compound & symmetry & theory & crystallographic density D_x [g cm⁻³] & energy relative to competing phases [meV per atom] & E_coh [eV per atom] & electronic density of states at the Fermi level N(E_F) [per eV per atom] \\
\hline
Sc2Ir5SiB2 & P4/mbm & r2SCAN & 13.94 & -24 & 7.00 & 0.24 \\